Crystal  Space group  Method  Result
triclinic C22H34CoN2O20Zn  P-1  r2SCAN+U+rVV10  dNN(H–O) 0.97 Å; dNN(N–H) 1.04 Å; dNN(H–C) 1.08 Å; dNN(C–O) 1.26 Å; nearest-neighbour spacing d(C–C) 1.39 Å; dNN(Co–O) 2.04 Å
rhombohedral Au2Ca4Ge  R-3m  r²SCAN  dNN(Ca–Au) 3.07 Å; dNN(Ca–Ge) 3.10 Å
BaSrPdF6  Aea2  r²SCAN  dNN(Pd–F) 1.98 Å; dNN(Sr–F) 2.52 Å; dNN(Ba–F) 2.61 Å
monoclinic Cr2Na3Te6Ti  C2/m  r2SCAN+rVV10  dNN(Cr–Te) 2.78 Å; dNN(Ti–Te) 2.84 Å; dNN(Na–Te) 3.14 Å
triclinic F5NaPu  P-1  r²SCAN  dNN(Pu–F) 2.10 Å; dNN(Na–F) 2.27 Å
C7H9NO4S  P-1  r2SCAN+rVV10  dNN(H–N) 1.03 Å; dNN(C–H) 1.08 Å; dNN(C–O) 1.34 Å; nearest-neighbour spacing d(C–C) 1.38 Å; dNN(O–S) 1.45 Å
Na3LiU3Se8  R-3m  r2SCAN+rVV10  dNN(U–Se) 2.81 Å; dNN(Li–Se) 2.88 Å; dNN(Na–Se) 2.95 Å
triclinic C14H32N6  P-1  r2SCAN+rVV10  dNN(H–N) 1.02 Å; dNN(C–H) 1.09 Å; dNN(C–N) 1.45 Å
orthorhombic Cd3Ho  Cmcm  r²SCAN  nearest-neighbour spacing d(Cd–Cd) 2.98 Å; dNN(Ho–Cd) 3.16 Å
monoclinic Ni2Rh2Zn3  C2/m  r²SCAN  nearest-neighbour spacing d(Ni–Ni) 2.45 Å; dNN(Ni–Zn) 2.48 Å; dNN(Ni–Rh) 2.51 Å; dNN(Rh–Zn) 2.55 Å
monoclinic NiTe2Y  P2/m  r2SCAN+rVV10  dNN(Ni–Te) 2.50 Å; dNN(Y–Te) 3.05 Å
double perovskite NbO6Sr2Yb  -  r²SCAN  dNN(Nb–O) 1.99 Å; dNN(Yb–O) 2.20 Å; dNN(Sr–O) 2.52 Å
trigonal BiO6SrTa  P-31c  r²SCAN  dNN(Ta–O) 2.00 Å; dNN(Bi–O) 2.10 Å; dNN(Sr–O) 2.57 Å
trigonal AgF6NiRu  P-31c  r2SCAN+U  dNN(Ru–F) 2.01 Å; dNN(Ni–F) 2.02 Å; dNN(Ag–F) 2.44 Å
GaAl4  R-3m  r²SCAN  nearest-neighbour spacing d(Al–Al) 2.82 Å; dNN(Ga–Al) 2.84 Å
Hf2MnCo3  R-3m  r²SCAN  dNN(Mn–Co) 2.45 Å; dNN(Hf–Co) 2.86 Å
monoclinic GeCl4 (germanium tetrachloride)  P21/c  r2SCAN+rVV10  dNN(Ge–Cl) 2.11 Å
monoclinic BaZn2  C2/m  r²SCAN  nearest-neighbour spacing d(Zn–Zn) 2.54 Å; dNN(Ba–Zn) 3.36 Å
C2H5CdN3O5S  P-1  r2SCAN+rVV10  dNN(O–H) 0.98 Å; dNN(N–H) 1.05 Å; dNN(C–H) 1.08 Å; dNN(C–N) 1.32 Å; dNN(O–S) 1.47 Å; dNN(Cd–N) 2.27 Å
CsSrCuF6  Imma  r²SCAN  dNN(Cu–F) 1.88 Å; dNN(Sr–F) 2.35 Å; dNN(Cs–F) 2.92 Å
monoclinic PtSbSn  P2/m  r²SCAN  dNN(Pt–Sb) 2.65 Å; dNN(Pt–Sn) 2.69 Å
tetragonal BaLaMn2Se5  P4/mmm  r2SCAN+rVV10  dNN(Mn–Se) 2.46 Å; dNN(La–Se) 3.11 Å; dNN(Ba–Se) 3.50 Å
trigonal Fe8TiW3  P3m1  r²SCAN  nearest-neighbour spacing d(Fe–Fe) 2.36 Å; dNN(W–Fe) 2.74 Å; dNN(Ti–Fe) 2.78 Å
beta-NiZn  Pm-3m  r²SCAN  dNN(Ni–Zn) 2.47 Å
Remeika phase Ir4Sn13Sr3  -  r²SCAN  dNN(Ir–Sn) 2.69 Å; nearest-neighbour spacing d(Sn–Sn) 3.01 Å; dNN(Sr–Sn) 3.47 Å
rhombohedral Br6K4Mn  R-3c  r2SCAN+U+rVV10  dNN(Mn–Br) 2.72 Å; dNN(K–Br) 3.19 Å
rhombohedral K4Pa3Te8Zr  R-3m  r2SCAN+rVV10  dNN(Zr–Te) 3.02 Å; dNN(Pa–Te) 3.12 Å; dNN(K–Te) 3.42 Å
RbAg3Cd4F12  Im-3  r²SCAN  dNN(Cd–F) 2.22 Å; dNN(Ag–F) 2.38 Å; dNN(Rb–F) 3.00 Å
hexagonal CaF2 (calcium fluoride)  P-62m  r²SCAN  dNN(Ca–F) 2.26 Å
rhombohedral Ba2EuO6Ta  R-3  r²SCAN  dNN(Ta–O) 2.00 Å; dNN(Eu–O) 2.29 Å; dNN(Ba–O) 2.77 Å
tetragonal BiCaRb  P4/nmm  r2SCAN+rVV10  dNN(Ca–Bi) 3.21 Å; dNN(Rb–Bi) 3.74 Å
Ba3CaTiWO9  P63mc  r²SCAN  dNN(Ti–O) 1.82 Å; dNN(W–O) 1.87 Å; dNN(Ca–O) 2.24 Å; dNN(Ba–O) 2.87 Å